First-principles data

At the HSE level, GdCeO<sub>3</sub>F (Cmme) shows a computed least direct gap of 3.10 eV.
According to HSE, Pa<sub>2</sub>ThCsO<sub>3</sub>N<sub>3</sub> (C2/m) has a computed least direct gap of 2.76 eV.
At the HSE level, LuHO (F-43m) shows a computed least direct gap of 5.61 eV.
According to HSE06+D3, CdLi<sub>2</sub>SiTe<sub>4</sub> (Pmn2<sub>1</sub>) has a computed least direct gap of 2.33 eV, a computed band gap with spin-orbit coupling of 2.01 eV, a density of 4.85 g/cm³ and an energy above competing phases of 17 meV/atom.
At the HSE level, Ta2WO8 (Cmm2) shows a computed least direct gap of 3.24 eV.
At the HSE level, GdLuAcO3N (Pnma) shows a computed least direct gap of 2.52 eV and a computed band gap with spin-orbit coupling of 2.50 eV.
According to HSE, the magnesium tin selenide Mg<sub>2</sub>SnSe<sub>4</sub> (Cmmm) has a computed least direct gap of 1.27 eV.
At the HSE level, BeZnGe2As4 (I-4) shows a computed least direct gap of 1.59 eV and a computed band gap with spin-orbit coupling of 1.19 eV.